Computed values

gaseous MoOCl(NH2), name: amidochlorooxomolybdenum; ωB97M-V//ωB97X-D3(BJ) (remark: a ground state's spin is unsure); energy change on structural relaxation of the cation after vertical ionization -0.45 eV; energy change of the anion on relaxation from the neutral geometry -0.20 eV
gaseous In(EtCp)Me, name: (ethylcyclopentadienyl)(methyl)indium; ωB97M-V//ωB97X-D3(BJ); energy change on structural relaxation of the cation after vertical ionization -0.88 eV; E_anion(relaxed) − E_anion(vertical attachment) for an anion that rearranges -0.64 eV
gaseous MoCpMe(CO)3, name: tricarbonyl(cyclopentadienyl)(methyl)molybdenum; ωB97M-V//ωB97X-D3(BJ); energy change on structural relaxation of the cation after vertical ionization -0.43 eV
gaseous GaCl2(dmp), name: dichloro(3-dimethylaminopropyl)gallium; ωB97M-V//ωB97X-D3(BJ); energy change on structural relaxation of the cation after vertical ionization -0.96 eV
gaseous InMe2(NHtBu), name: (tert-butylamido)dimethylindium; ωB97M-V//ωB97X-D3(BJ); energy change on structural relaxation of the cation after vertical ionization -0.60 eV
gaseous In(SiMe3)Cl2, name: dichloro(trimethylsilyl)indium; ωB97M-V//ωB97X-D3(BJ); energy change on structural relaxation of the cation after vertical ionization -0.78 eV; energy change of the anion on relaxation from the neutral geometry -1.06 eV
gaseous CoBr2, name: cobalt dibromide; ωB97M-V//ωB97X-D3(BJ) (remark: a ground state's spin is unsure); energy change on structural relaxation of the cation after vertical ionization -0.06 eV
gaseous GeCl(OH), name: chloro(hydroxo)germanium; ωB97M-V//ωB97X-D3(BJ); energy change on structural relaxation of the cation after vertical ionization -0.60 eV; energy change of the anion on relaxation from the neutral geometry -0.26 eV
gaseous ZrCl2Br2, name: dibromodichlorozirconium; ωB97M-V//ωB97X-D3(BJ); energy change on structural relaxation of the cation after vertical ionization -0.66 eV; energy change of the anion on relaxation from the neutral geometry -0.50 eV
gaseous Mo(O)Me, name: methyloxomolybdenum; ωB97M-V//ωB97X-D3(BJ); energy change on structural relaxation of the cation after vertical ionization -0.19 eV
gaseous MoO(NMe2)2, name: bis(dimethylamido)oxomolybdenum; ωB97M-V//ωB97X-D3(BJ); energy change on structural relaxation of the cation after vertical ionization -0.06 eV
gaseous SiBr(OMe)3, name: bromotrimethoxysilane; ωB97M-V//ωB97X-D3(BJ); energy change on structural relaxation of the cation after vertical ionization -0.72 eV
gaseous GaMe2(SiMe3), name: dimethyl(trimethylsilyl)gallium; ωB97M-V//ωB97X-D3(BJ); energy change on structural relaxation of the cation after vertical ionization -0.84 eV
gaseous SnF2(NH2), name: amidodifluorotin; ωB97M-V//ωB97X-D3(BJ) (remark: a structure keeps a stray imaginary mode); energy change on structural relaxation of the cation after vertical ionization -0.90 eV
gaseous GeF(OH)3, name: fluorotrihydroxygermane; ωB97M-V//ωB97X-D3(BJ); energy change on structural relaxation of the cation after vertical ionization -0.98 eV
gaseous P(OH)2, name: dihydroxophosphorus; ωB97M-V//ωB97X-D3(BJ); energy change on structural relaxation of the cation after vertical ionization -0.52 eV